RPBE on rescaled r2SCAN geometries predicts that an interstitial carbon atom (Cᵢ) in ruthenium dioxide [P4₂/mnm] (p(CH₄) = p(H₂) = 1 bar, assuming no compound formation) (remark: not checked against measurements; run without spin, though r2SCAN would give the crystal moments) has a log10 of the solubility in C atoms per host atom (100 °C) of -46.2, a log10 of the solubility in C atoms per host atom (400 °C) of -23.4 and a log10 of the solubility in C atoms per host atom (800 °C) of -12.6.
PBEsol on rescaled RPBE geometries predicts that an interstitial carbon atom (Cᵢ) in cobalt [P6₃/mmc] (ferromagnetic host, exposed to CH₄ and H₂ at 1 bar each, provided no compound precipitates) (remark: the same calculation in RPBE missed its lab check on heats of solution) has a log10 of the solubility in C atoms per host atom (100 °C) of -16.1, a log10 of the solubility in C atoms per host atom (400 °C) of -6.7 and a log10 of the solubility in C atoms per host atom (800 °C) of -2.0.
PBEsol on rescaled r2SCAN geometries predicts that C trapped at a vacancy in Ta [P42/mnm] (the lowest of the inequivalent Ta sites, vacancies in equilibrium, under 1 bar each of CH4 and H2, if no compound forms) (remark: not checked against measurements) has a log10 of the solubility in C atoms per host atom (100 °C) of -33.6, a log10 of the solubility in C atoms per host atom (400 °C) of -16.5 and a log10 of the solubility in C atoms per host atom (800 °C) of -8.3.